Calculated properties

Compound  System  Method  Remark  log₁₀ of the equilibrium fractional surface coverage of the undissociated molecule at 250 °C, reactions excluded
β-Si3N4(0001) with 6.0 OH and 6.0 NH per nm², carrying the product of O-H* + Ru(EtCp)(dmpd) → O-Ru(EtCp)* + Hdmpd  H2 adsorbed, 1.50 nm² cell, gas at 10 Pa  transition-state theory on rev-vdW-DF2//r²SCAN+rVV10  not checked against measurements; includes a rearrangement of the surface; the reference surface relaxed to a lower form; the slab has a lower form  -5.8